DFT results

compound & system & theory & remark & unrelaxed removal energy of neutral Hf (all atoms fixed) [eV] \\
\hline
reconstructed m-HfO$_{2}$(001) (initially bare) with 0.9 per nm² of O→2 F substitutions & recoil ejection of Hf from the surface, outward normal recoil of Hf (5 Hf-O, 1 Hf-F surface bonds, depth 1.20 Å below the top atom), cell area 1.06 nm², 0 K & HSE06 on r2SCAN geometries & not checked against measurements & 24.74 \\